Simulation summary

compound & space group & method & remark & bulk modulus divided by modulus of rigidity & longitudinal wave speed cL [km/s] & transverse sound velocity [km/s] & average elastic wave velocity vm [km/s] & θD [K] & minimal lattice thermal conductivity (k_min) [W/(m·K)] \\
\hline
ScAu5Zn4 & P4/mmm & r²SCAN & metallic, and in good metals electrons carry most of the heat & 4.15 & 3.60 & 1.54 & 1.74 & 204 & 0.58 \\